Computed values

crystal & space group & case & functional & remark & result \\
\hline
SiCl$_4$/InAs(110), clean surface & - & not dissociated, surface concentration 0.64E14 cm-2 & r2SCAN+rVV10 & at best metastable, as a reacted form is lower in r2SCAN+rVV10 & deformation energy of the surface 0.01 eV; deformation energy of the adsorbate 0.01 eV; interaction energy of the deformed adsorbate and surface -0.51 eV; nonlocal dispersion term of the adsorption energy -0.32 eV; zero-point energy change on adsorption 0.01 eV; highest harmonic wavenumber of the adsorbate 621 cm-1 \\
Ta(NH$_2$)F$_5$* → Ta(NH$_2$)F$_4$* + F* on the N-terminated ε-TaN(10$\bar{1}$1) surface & - & - & harmonic transition-state theory on RPBE//rev-vdW-DF2 & a bond is so stretched that an adsorbate may be little more than its pieces; the path may not begin at the reactant's pose; the saddle is mainly another motion than the bond's breaking & log10 of the forward rate constant in s⁻¹ (200 °C) 13.0; log10 of the forward rate constant in s⁻¹ (300 °C) 13.1; log10 of the forward rate constant in s⁻¹ (400 °C) 13.1 \\
gaseous BeF2 & - & name: beryllium difluoride & binary-encounter-Bethe (BEB) theory on Hartree-Fock orbitals with an ωB97M-V threshold & not checked against measurements; its ionization threshold is unsure & total electron-impact ionization cross section at 20 eV 0.391 Å²; total electron-impact ionization cross section at 30 eV 1.50 Å²; total electron-impact ionization cross section at 50 eV 2.69 Å²; total electron-impact ionization cross section at 70 eV 3.21 Å²; total electron-impact ionization cross section at 100 eV 3.47 Å²; total electron-impact ionization cross section at 200 eV 3.21 Å² \\
hydroxylated monoclinic ZrO2(-111), with 4.5 bridging OH per nm² & - & reaction Ru(tmm)(CO)3 → Ru(tmm)(CO)2* + CO (Ru(tmm)(CO)3 = tricarbonyl(trimethylenemethane)ruthenium) at a full inhibitor layer of acetic acid (bound by AcOH + OH* → C2H3O2* + H2O; 4.5 per nm²), less one molecule per cell,, 1.33 nm² cell, gas at 10 Pa & transition-state theory on ωB97M-V//r2SCAN+rVV10 & not checked against measurements; no saddle was found; the products lie above the transition state; with estimated vibrations & log10 of the net rate per site in s⁻¹, ignoring competing reactions (150 °C) -8.9; log10 of the net rate per site in s⁻¹, ignoring competing reactions (250 °C) -7.1; log10 of the net rate per site in s⁻¹, ignoring competing reactions (350 °C) -5.9 \\
antiparallel bilayer of ZrS2 on H-MoTe2 with its upper layer shifted 7/12 of the cell's long diagonal from AbA AcB stacking & - & sites lettered from the bottom, anions in capitals, strained to a common lattice, AbA BaC is at 1/3 & r2SCAN+rVV10 & not checked against measurements; rough, as the gap is nearly or fully closed & energy relative to AbA BaC stacking -2.86 meV per unit cell; interlayer spacing between the facing atomic planes 3.297 Å; electrostatic potential step (vacuum above minus below) -287.4 mV \\
adsorbate-free Al(111) & - & intact adsorbed MeOH, adsorbate coverage of 0.91 per nm² & r2SCAN on r2SCAN+rVV10 geometries & - & work function with the adsorbate 3.32 eV \\
a single Ru adatom at an A step (with a square microfacet) of Ni(111) & - & - & transition-state theory on RPBE & the same calculation in r2SCAN+rVV10 missed its lab check on barriers; the prefactor is assumed, and may be tenfold off; only a scale, as the barrier is under 3 kT & rate per path of descending the step by exchange (250 °C) 1.6e+11 s⁻¹; rate per path of descending the step by exchange (400 °C) 2.8e+11 s⁻¹ \\
GaAs & F$\bar{4}$3m & compressive loading in the [111] direction, uniaxial stress state & RPBE & - & true compressive stress (at 12% compressive strain) 13.9 GPa; true compressive stress (at 14% compressive strain) 15.8 GPa; true compressive stress (at 16% compressive strain) 17.6 GPa; true compressive stress (at 18% compressive strain) 18.7 GPa \\